Calculated properties

| Formula | Space group | Theory | Remark | Result |
|---|---|---|---|---|
| Ca2WN3 | P-1 | DFT-r2SCAN | - | elastic stiffness C45 -1.4 GPa; elastic stiffness C46 -5.8 GPa; elastic stiffness C56 -3.8 GPa |
| Y2Pt6B | Fm-3m | DFT-r2SCAN | elastically unstable | elastic stiffness C11 244 GPa; elastic stiffness C12 160 GPa; elastic stiffness C44 -34.1 GPa |
| Ti2PdAu | P4/mmm | DFT-r2SCAN | - | elastic stiffness C11 188 GPa; elastic stiffness C12 125 GPa; elastic stiffness C13 139 GPa; elastic stiffness C33 236 GPa; elastic stiffness C44 89.4 GPa; elastic stiffness C66 77.0 GPa |
| Ca5In4Sn | P4/mmm | DFT-r2SCAN | - | elastic stiffness C11 51.6 GPa; elastic stiffness C12 30.4 GPa; elastic stiffness C13 32.9 GPa; elastic stiffness C33 49.4 GPa; elastic stiffness C44 36.9 GPa; elastic stiffness C66 37.8 GPa |
| LaY2ScSe6 | R3 | r2SCAN+rVV10 | - | elastic stiffness C11 92.4 GPa; elastic stiffness C12 56.3 GPa; elastic stiffness C13 46.6 GPa; elastic stiffness C33 80.7 GPa; elastic stiffness C44 26.0 GPa; elastic stiffness C14 -3.4 GPa |
| CoPdTe4 | C2/m | r2SCAN+rVV10 | - | elastic stiffness C11 74.5 GPa; elastic stiffness C12 32.5 GPa; elastic stiffness C13 39.5 GPa; elastic stiffness C22 129 GPa; elastic stiffness C23 60.4 GPa; elastic stiffness C33 92.9 GPa |
| TlCrS2 | R3m | DFT-r2SCAN | - | elastic stiffness C11 115 GPa; elastic stiffness C12 38.6 GPa; elastic stiffness C13 37.6 GPa; elastic stiffness C33 118 GPa; elastic stiffness C44 24.2 GPa; elastic stiffness C14 -3.0 GPa |
| Rh5Zn | C2/m | DFT-r2SCAN | - | elastic stiffness C44 101 GPa; elastic stiffness C55 106 GPa; elastic stiffness C66 128 GPa; elastic stiffness C15 26.9 GPa; elastic stiffness C25 -25.3 GPa; elastic stiffness C35 -1.4 GPa |
| Sc2RhAl3 | P6_3/mmc | DFT-r2SCAN | - | elastic stiffness C11 216 GPa; elastic stiffness C12 59.1 GPa; elastic stiffness C13 68.9 GPa; elastic stiffness C33 251 GPa; elastic stiffness C44 97.5 GPa |
| Ca2BiAs2 | P4/mbm | r2SCAN+rVV10 | - | elastic stiffness C11 91.5 GPa; elastic stiffness C12 54.6 GPa; elastic stiffness C13 26.1 GPa; elastic stiffness C33 101 GPa; elastic stiffness C44 18.1 GPa; elastic stiffness C66 51.3 GPa |
| LaY2P3 | P-3m1 | DFT-r2SCAN | - | elastic stiffness C11 155 GPa; elastic stiffness C12 42.5 GPa; elastic stiffness C13 54.6 GPa; elastic stiffness C33 147 GPa; elastic stiffness C44 68.9 GPa; elastic stiffness C14 16.7 GPa |
| SrAgIn3 | I4mm | DFT-r2SCAN | - | elastic stiffness C11 72.1 GPa; elastic stiffness C12 23.8 GPa; elastic stiffness C13 44.4 GPa; elastic stiffness C33 76.2 GPa; elastic stiffness C44 22.4 GPa; elastic stiffness C66 22.8 GPa |
| PaOBr3 (protactinium(V) oxybromide) | C2/m | r2SCAN+rVV10 | - | elastic stiffness C44 5.6 GPa; elastic stiffness C55 8.6 GPa; elastic stiffness C66 5.1 GPa; elastic stiffness C15 1.1 GPa; elastic stiffness C25 0.3 GPa; elastic stiffness C35 -1.2 GPa |
| ZnPdF4 | C2/c | DFT-r2SCAN | - | elastic stiffness C11 151 GPa; elastic stiffness C12 66.9 GPa; elastic stiffness C13 82.3 GPa; elastic stiffness C22 114 GPa; elastic stiffness C23 82.5 GPa; elastic stiffness C33 145 GPa |
| Ba2Y3Se6 | C2/m | r2SCAN+rVV10 | - | elastic stiffness C11 87.5 GPa; elastic stiffness C12 25.5 GPa; elastic stiffness C13 33.3 GPa; elastic stiffness C22 88.1 GPa; elastic stiffness C23 33.5 GPa; elastic stiffness C33 84.4 GPa |
| Zr3Pd4Sb4 | Pm | DFT-r2SCAN | - | elastic stiffness C11 144 GPa; elastic stiffness C12 86.8 GPa; elastic stiffness C13 77.7 GPa; elastic stiffness C22 156 GPa; elastic stiffness C23 99.8 GPa; elastic stiffness C33 209 GPa |
| Y(HSeO3)(SeO3)·2H2O | P2_12_12_1 | r2SCAN+rVV10 | - | elastic stiffness C44 15.2 GPa; elastic stiffness C55 11.0 GPa; elastic stiffness C66 21.7 GPa |
| MgIn2VO6 | P1 | r2SCAN+U | - | elastic stiffness C11 309 GPa; elastic stiffness C12 144 GPa; elastic stiffness C13 95.0 GPa; elastic stiffness C22 274 GPa; elastic stiffness C23 89.4 GPa; elastic stiffness C33 220 GPa |
| La4Ti9Si4O30 | C2/m | r2SCAN+U | - | elastic stiffness C46 5.6 GPa |
| SrGd2Co2O7 | P21 | r2SCAN+U | - | elastic stiffness C46 -0.1 GPa |
| Zn3(AsO4)2 (trizinc diarsenate) | C2/c | DFT-r2SCAN | - | elastic stiffness C44 33.9 GPa; elastic stiffness C55 15.8 GPa; elastic stiffness C66 25.0 GPa; elastic stiffness C15 -8.8 GPa; elastic stiffness C25 -7.5 GPa; elastic stiffness C35 1.8 GPa |
| Sr2ZnSi | P2_1/m | DFT-r2SCAN | - | elastic stiffness C46 -1.5 GPa |
| Sn3Te4 | C2/m | r2SCAN+rVV10 | - | elastic stiffness C44 6.9 GPa; elastic stiffness C55 6.1 GPa; elastic stiffness C66 17.3 GPa; elastic stiffness C15 -3.7 GPa; elastic stiffness C25 5.1 GPa; elastic stiffness C35 0.5 GPa |
| BaCuZnP2 | C2/m | DFT-r2SCAN | elastically unstable | elastic stiffness C11 109 GPa; elastic stiffness C12 33.2 GPa; elastic stiffness C13 30.8 GPa; elastic stiffness C22 116 GPa; elastic stiffness C23 30.0 GPa; elastic stiffness C33 114 GPa |
| ScTaAl4 | F-43m | DFT-r2SCAN | - | elastic stiffness C11 277 GPa; elastic stiffness C12 51.9 GPa; elastic stiffness C44 99.2 GPa |
| C14H14O3 | P-1 | r2SCAN+rVV10 | - | elastic stiffness C11 21.1 GPa; elastic stiffness C12 6.6 GPa; elastic stiffness C13 6.6 GPa; elastic stiffness C22 31.8 GPa; elastic stiffness C23 8.6 GPa; elastic stiffness C33 31.2 GPa |
| K2MoS4 (potassium tetrathiomolybdate(VI)) | Pnma | r2SCAN+rVV10 | - | elastic stiffness C44 7.0 GPa; elastic stiffness C55 10.0 GPa; elastic stiffness C66 8.7 GPa |
| La6Al2SiSe14 | P3 | r2SCAN+rVV10 | - | elastic stiffness C15 2.0 GPa |
| LaNiAgGa2 | P4/nmm | DFT-r2SCAN | - | elastic stiffness C11 136 GPa; elastic stiffness C12 61.0 GPa; elastic stiffness C13 81.0 GPa; elastic stiffness C33 125 GPa; elastic stiffness C44 45.0 GPa; elastic stiffness C66 16.6 GPa |
| Ti4GaSn | C2/m | DFT-r2SCAN | - | elastic stiffness C11 202 GPa; elastic stiffness C12 101 GPa; elastic stiffness C13 66.4 GPa; elastic stiffness C22 169 GPa; elastic stiffness C23 103 GPa; elastic stiffness C33 210 GPa |
| NpNi2 | Fd-3m | DFT-r2SCAN | - | elastic stiffness C11 194 GPa; elastic stiffness C12 99.8 GPa; elastic stiffness C44 53.5 GPa |
| LaPdPtIn | P-6m2 | DFT-r2SCAN | - | elastic stiffness C11 160 GPa; elastic stiffness C12 93.0 GPa; elastic stiffness C13 66.5 GPa; elastic stiffness C33 123 GPa; elastic stiffness C44 32.3 GPa |